| Formula | System | Method | Remark | Soft phonon frequency for polarization along a [1/cm] | Soft-mode frequency along the b axis [1/cm] | c-axis soft-mode frequency [1/cm] | a-axis soft-mode contribution normalized to the a-axis ionic dielectric constant | Proportion of the ionic dielectric response along b arising from the soft phonon | Soft-mode fraction of the ionic dielectric constant along c |
|---|---|---|---|---|---|---|---|---|---|
| anatase cell of 16 TiO2 units with 3 Sb and 1 Li occupying Ti positions | space group C2, fully optimized lattice, most stable atomic arrangement found, axes referred to ideal anatase with a ≤ b | DFT-LDA | the same calculation in r2SCAN+rVV10 missed its lab check | 268 | 268 | 349 | 0.08 | 0.08 | 0.29 |